DFT results

| Formula | Symmetry | Method | Result |
|---|---|---|---|
| LiHg$_{3}$ | No. 194 | r²SCAN | density 11.75 g/cm³; formation energy with respect to competing phases -5 meV atom⁻¹; atomisation energy per atom 0.95 eV per atom; Fermi-level density of states 0.30 per eV per atom |
| Li$_{2}$MgSiS$_{4}$ | No. 31 | r²SCAN | computed energy gap 3.80 eV |
| Nb$_{3}$GeN | No. 63 | HSE06 | computed energy gap 0.00 eV |
| Cs2PbF6 | P-3m1 | r2SCAN, of the electrons alone, at long wavelengths | refr. index 1.531; birefringence 0.025 |